Calculated properties

[HSE] Ga5N3P2 in R3m, #160: calculated band gap = 0.00 eV
[r²SCAN] BaSrO2 in P4/mmm: density = 5.505 g/cm³, mean distance to the nearest neighbour = 2.684 Å, lattice constant a = 3.800 Å, lattice constant c = 5.368 Å, mean distance from the Sr site to its 6 nearest neighbours = 2.686 Å